1. rutile TiO2, substitutional chromium on the titanium site (Cr_Ti), net spin 0 μB at charge +2 and 1 μB at charge +1: HSE06 (remark: a lower electronic state was found; depends on the cell's size; such barriers missed their lab check, and real ones can be far lower) Eb (Marcus), electron capture, q = +2 0.67 eV
2. AlAs (F-43m) with Si on 6.25% of the As sites (1.4×10²¹ cm⁻³), periodic array of neutral dopants, at the undoped r2SCAN lattice, no spin-orbit coupling: TASK on r2SCAN geometries (remark: not checked against measurements) cell volume times rms matrix element of the dopant potential between valence states separated by 0.78 Å⁻¹ and lying 0.18 eV from the band edge 130 eV Å³
3. step TiBr4* + SiCl3* → TiBr3* + SiBrCl3* on the Si/Ti-terminated (131) facet of C54-TiSi2 (axes a < b < c): rev-vdW-DF2 (remark: this method missed its lab check; further bonds break past the saddle; the top lies below the separated reactants or products) barrier height from the separately adsorbed reactants 0.42 eV
4. Br-for-H exchanged 4H-SiC(0001) (12.2 per nm²) starting from one H on every top Si, 0.98 nm² cell: rev-vdW-DF2//r2SCAN+rVV10 (remark: a rebuilt layer, which a real surface needn't reach; on the hexagonally stacked one of this polytype's two terraces; r2SCAN+rVV10 missed its lab check on level shifts) change in the vacuum level from the unmodified surface, with potentials aligned deep in the slab 0.03 eV
5. ferroelectric orthorhombic HfO2, yttrium–tantalum defect pair (Y_Hf–Ta_Hf), charge -1, spin 1/2, about C1 symmetry, nucleus: Hf with 7 O at 2.03 to 2.24 Å, 3.39 Å from the atom with the most spin: PBEsol on HSE06 geometries (remark: hardly checked against measurements for such a metal; the electron may be partly the host's own; the isotropic part lacks core polarization) A_iso(¹⁷⁷Hf) 9.00 MHz, axial part (A∥ − A_iso)/2 of the ¹⁷⁷Hf hyperfine tensor -0.41 MHz
6. wurtzite GaN (P63mc), Cd on Ga's site next to S on N's site, charge 0, Cs symmetry, atom: the defect's S, with 3 Ga and 1 Cd as neighbours: r²SCAN on-site force constant along the stiffest axis (all other atoms fixed) 18.5 eV/Å², second-largest eigenvalue of the single-atom Hessian (all other atoms frozen) 18.2 eV/Å², on-site force constant along the softest direction (all other atoms fixed) 14.4 eV/Å²
7. near-interface N_O plus H in an a-SiO2/a-InGaZnO4 stack, 6.3 Å into the amorphous InGaZnO4 from interface 2: r²SCAN (remark: one site in one model; the passivant doesn't stay bonded at the defect; this method missed its lab check) oxygen-hydrogen bond length, charge state +6 0.973 Å, ωe of the O-H stretch, charge state +6 3583 cm-1, anharmonic ν(O-H), q = +6 3358 cm-1, harmonic O–²H stretching frequency, charge state +6 2608 cm-1, O-D stretch frequency including anharmonicity, defect charge +6 2489 cm-1
8. Al2MgO4 spinel (Fd-3m, #227), substitutional vanadium on the aluminum site: DD-RSH-CAM (remark: less sure for a partly filled d or f shell; the host's gap may be too wide; this method missed its lab check) (+2/+1) level relative to the valence band maximum 1.44 eV, (+2/+1) level's depth below the conduction band minimum 7.79 eV, (+1/0) level relative to the valence band maximum 3.45 eV, (+1/0) level's depth below the conduction band minimum 5.78 eV, (0/-1) level relative to the valence band maximum 6.39 eV, (0/-1) level's depth below the conduction band minimum 2.85 eV
9. Ru at the [1-10]-tilt Σ3 (112) coherent twin boundary in body-centered cubic W, substituting for W, 1.36 solute atoms per nm²: PBEsol + SOC + Landauer transport (remark: the same calculation in r2SCAN missed its lab check on pure metals' clean boundaries; the functionals differ widely on the added resistance; may not be converged) ΔγGB (specific resistance change from the clean GB) -0.030 fΩ m², specific resistance 1.16 fΩ m², mean electron reflectivity 47.5 %, area-normalized Landauer conductance 0.4106 ×10¹⁵ S/m²
10. zinc-blende GaAs (F-43m), Si on As's site next to Sn on Ga's site, charge 0, C3v symmetry, local vibrational mode: the highest of 2, 2-fold degenerate: r²SCAN ω_harm 398 cm-1, harmonic mode frequency ω (64-site supercell, Brillouin zone sampled at one point) 403 cm-1, harmonic frequency with the defect's ²⁸Si replaced by ³⁰Si 387 cm-1
11. H interstitial near the amorphous Al2O3/bixbyite In2O3(001) interface, 0.4 Å into the amorphous Al2O3 from interface 2, bonded to 1 O at charge +1, bonded to 1 In at charge -1: TASK (remark: one site in one model; one charge is only metastable; the same calculation in HSE06 missed its lab check) ε(+1/-1) relative to the valence band maximum of bixbyite In2O3 3.68 eV
12. Si monovacancy near the interface between Si2N2O and Si(001), 7.8 Å into the Si from interface 1, at a site bonded to 4 Si: HSE06 (remark: one site in one model; shallow levels aren't counted; a nearby site is lower; a lower state of another sort isn't counted) thermodynamically stable charge state with the Fermi level at the Si valence band maximum 1 e, most stable charge state for a Fermi level at the Si conduction-band edge -2 e
13. a-SiO2 terminated by OH at an areal density of 4.1 nm⁻², band of the bend of OH bonded to Si (mixed with the rock of CH3 bonded to C; rock of CH2 bonded to C and N; the higher in wavenumber of 2 such; 2 modes per cell) at the reacting site after the step O-H* + SiMe3(NEt2) → O-SiMe2(NEt2)* + CH4, 1.5 nm² cell: PBEsol (remark: not checked against measurements; one small patch, and a learned potential made the glass; the product may have lower forms; rough, from few k-points) IIR per cell (in-plane, x + y) 210 km/mol
14. 2H-WS2, vacancy–carbon defect pair (V_S–C_S), 2H polytype, at the measured lattice, charge 0, C3v symmetry, local vibrational mode: the 2nd highest of 2: r²SCAN harmonic vibrational frequency shift on substituting ¹³C for the defect's ¹²C -18.9 cm-1
15. ligand-exchange pathway from GeCl4 + Ga(CH3)3 to GeCl3CH3 + Ga(CH3)2Cl in the gas phase: PW6B95-D3(BJ)//ωB97X-D3(BJ) (remark: not checked against measurements) ΔrH(298 K) -101.8 kJ mol⁻¹
16. amorphous Ga-Zn oxide (Ga:Zn = 5:1), O atom (bonded to 3 Ga; 3.74 Å from the defect) at interstitial H (charge -1; as H on metal; nearest metals Ga at 1.5 Å, Zn at 2.0 Å, Ga at 3.0 Å, Ga at 3.3 Å and Ga at 3.3 Å): LAK on r2SCAN geometries (remark: such values missed their lab check; a learned potential made the glass; usually not the lowest form at this charge; includes a lasting rearrangement of the glass) NQCC C_Q for ¹⁷O 4.90 MHz
17. gaseous V(NHMe)4, name: tetrakis(methylamido)vanadium: binary-encounter-Bethe (BEB) theory on G0W0 levels//ωB97X-D3(BJ) (remark: not checked against measurements) peak total electron-impact ionisation cross-section 28.8 Å², electron ionization (EI) cross-section peak energy 74 eV
18. amorphous HfAl2O5, one H2 molecule, at one cell's bottleneck, in a ring of 3 Al, 2 Hf and 5 O atoms, centred 1.59 Å from the nearest atom of the undisturbed glass, closest contact H to O 1.93 Å, at the transition state: r2SCAN+rVV10 (remark: a learned potential made the glass; bonds of the glass change; for the intact gas, which may also react with the glass) overall charge on the molecule by Bader partitioning -0.05 e, bond length r of the molecule 0.740 Å, max. glass-atom displacement 0.58 Å, strain energy of the glass network 0.76 eV
19. *Al(C2H5)3 + *RuF5 → *Al(C2H5)3F + *RuF4 on the mixed Al/Ru-terminated RuAl(110) surface: harmonic transition-state theory on RPBE//rev-vdW-DF2 (remark: a bond is so stretched that an adsorbate may be little more than its pieces; further bonds break past the saddle) log10 of the site-normalized backward rate constant in s⁻¹ at unit coverages, 300 °C -2.1
20. Ti substituting for Sc at the coincidence interface of Al3Sc(111) with Ti(0001), substituting for Sc 3.6 Å from the interface plane, one solute atom per 0.87 nm², matched at 1:4 surface cells, rotated by 0°, Ti strained by -1.6% and -1.6%: r²SCAN (remark: not checked against measurements; an idealized interface, with no sites tried inside the Ti) energy change on moving the solute from a substitutional site in bulk Al3Sc to the segregation site -0.05 eV
21. fluorinated α-Al2O3(0001), with 15.3 F per nm², ligand transfer F* + SiCl(CH3)3 → Cl* + SiF(CH3)3, which hands Cl to a top Al atom (originally bonded to 3 O and 3 F), 1.37 nm² cell: transition-state theory on HSE06-D3(BJ)//r2SCAN+rVV10 (remark: r2SCAN+rVV10 missed its lab check on barriers; a lower path may exist; a surface atom is also pulled from its site) common logarithm of the elementary-step rate constant in s⁻¹ at 150 °C, referenced to the adsorbed state -20.2, common logarithm of the elementary-step rate constant in s⁻¹ at 250 °C, referenced to the adsorbed state -13.7, common logarithm of the elementary-step rate constant in s⁻¹ at 350 °C, referenced to the adsorbed state -9.3
22. initially bare tetragonal SrTiO3(001), SrO-ended, after replacing 5.0 O per nm² by 2 F each, reaction O(surface) + F2(g) → 2 F(surface) + 1/2 O2(g), 1.21 nm² cell: r2SCAN+rVV10 (remark: not checked against measurements; a rebuilt layer, which a real surface needn't reach) integral reaction energy at this coverage, averaged from zero coverage -5.81 eV
23. HfO2:(Mg,W) in the polar Pca2₁ phase, on 6.25% and 6.25% of cation sites respectively, stress-free, one quasi-random Hf28Mg2W2O64 cell, uniform polarization reversal with oxygen crossing the cation planes, through Pbcm: PBEsol (remark: the same calculation in r2SCAN+rVV10 missed its lab check; real films switch at far lower fields) ideal coercive field from the steepest point of the switching energy profile, forward 17.8 MV/cm, intrinsic switching field from the maximum slope of the energy path, backward 17.0 MV/cm
24. cubic Y2O3, substitutional zirconium on the yttrium site (Zr_Y), charge -1, on the Y site with 6 O at 2.25 to 2.33 Å, atom: O with 3 Y at 2.19 to 2.28 Å and 1 Zr at 2.74 Å, 2.7 Å from the defect: HSE06 ΔSCF on r2SCAN geometries (remark: such values missed their lab check) ΔBE(O 1s) vs. defect-free bulk -0.80 eV